## (0001)-oriented wurtzite-phase ZnO, surface-hydroxylated to 5.6 bridging OH groups/nm², surface Zn atom (bonded to 4 O; 1.3 Å below the adsorbate-free surface's top heavy atom; one of 3 alike) beside intact adsorbed Mo(CO)6, coverage = 0.92/nm2
r2SCAN+rVV10 results
remark: the slab has an unscreened polarization field; a bond of the surface opens
distance from Zn to its nearest bonded O neighbour: 1.96 Å
distance from Zn to its farthest bonded O neighbor: 2.02 Å

## Σ = 3 [1-10] symmetric tilt boundary on (111) in face-centered cubic Ag, tension along z (GB normal) at 0 K, ε_xx = ε_yy = 0, 12-site bicrystal, min. width 2.9 Å, inter-GB distance 14 Å, ENCUT = 450 eV, ε_zz referred to the pure bicrystal length, σ_zz > 0 for tension
RPBE results
normal stress σ_n (ε = 18%): 9.3 GPa
normal stress σ_n (ε = 18.75%): 9.3 GPa
normal stress σ_n (ε = 19.5%): 9.3 GPa
normal stress σ_n (ε = 21%): 9.2 GPa